According to LDA on r2SCAN geometries, glide on (111) with slip vector 1/6[11-2] in ZnTe in F-43m, no. 216 (glide-set plane, 2% in-plane biaxial tension) (remark: not checked against measurements) has a unstable stacking fault energy (relaxed only along the normal) of 659 mJ/m² and a fault energy after the whole slip (relaxed only along the normal) of 34.7 mJ/m². At the r²SCAN level, slip by 1/3[2-1-10] on (0001) in Mg in P63/mmc (remark: not checked against measurements) shows a unstable stacking fault energy (relaxed only along the normal) of 322 mJ/m², a fraction of the slip at the energy's maximum (relaxed only along the normal) of 0.5 and a greatest restoring stress (relaxed only along the normal) of 3.23 GPa. At the HSE06 on r2SCAN geometries level, glide on (110) with slip vector 1/2[1-10] in AlAs in F-43m, no. 216 (remark: not checked against measurements) shows a unstable stacking fault energy (relaxed only along the normal) of 1598 mJ/m². According to PBEsol on r2SCAN geometries, glide on (111) with slip vector 1/2[1-10] in BN in F-43m, no. 216 (shuffle-set slip, 10×10²⁰ conduction electrons per cubic centimeter) (remark: not checked against measurements) has a unstable stacking fault energy (relaxed only along the normal) of 6555 mJ/m². According to LDA on r2SCAN geometries, slip by 1/2[1-10] on (111) in GaP in F-43m (in the shuffle set, with 10×10²⁰ free holes per cm³) (remark: not checked against measurements) has a unstable stacking fault energy (also relaxed sideways) of 1279 mJ/m². At the HSE06 on r2SCAN geometries level, glide on (111) with slip vector 1/6[11-2] in InP in F-43m, no. 216 (glide set, electron-doped to 2×10²⁰ e⁻/cm³) (remark: not checked against measurements) shows a unstable stacking fault energy (relaxed only along the normal) of 1110 mJ/m² and a fault energy after the whole slip (relaxed only along the normal) of 19.9 mJ/m². According to LDA on r2SCAN geometries, glide on (10-10) with slip vector 1/3[-12-10] in Hf in P6<sub>3</sub>/mmc, no. 194 (2% biaxial compressive strain in the plane) (remark: not checked against measurements) has a unstable stacking fault energy (relaxed only along the normal) of 200 mJ/m². According to RPBE on r2SCAN geometries, glide on (111) with slip vector 1/2[1-10] in AlTi in P4/mmm, no. 123 (2% in-plane biaxial tension (strain)) (remark: not checked against measurements) has a unstable stacking fault energy (relaxed only along the normal) of 855 mJ/m². At the LDA on r2SCAN geometries level, glide on (111) with slip vector 1/2[1-10] in GaAs in F-43m, no. 216 (shuffle-set slip, 10×10²⁰ conduction electrons per cubic centimeter) (remark: not checked against measurements) shows a unstable stacking fault energy (also relaxed sideways) of 766 mJ/m². At the r²SCAN level, glide on (111) with slip vector 1/6[11-2] in AuCu in P4/mmm, no. 123 (remark: not checked against measurements; the energy rises all the way to the end) shows a unstable stacking fault energy (relaxed only along the normal) of 215 mJ/m² and a fraction of the slip at the energy's maximum (relaxed only along the normal) of 1. According to LDA on r2SCAN geometries, shear displacement by [001] across the (110) plane in AlRu in Pm-3m, no. 221 (3% out-of-plane compression, with work against the resulting constant stress counted in the energy) (remark: not checked against measurements) has a unstable stacking fault energy (relaxed only along the normal) of 1602 mJ/m². At the LDA on r2SCAN geometries level, glide on (111) with slip vector 1/6[11-2] in C in Fd-3m, no. 227 (glide-set plane, 2% in-plane biaxial tension) (remark: not checked against measurements) shows a unstable stacking fault energy (relaxed only along the normal) of 5167 mJ/m² and a fault energy after the whole slip (relaxed only along the normal) of 385 mJ/m².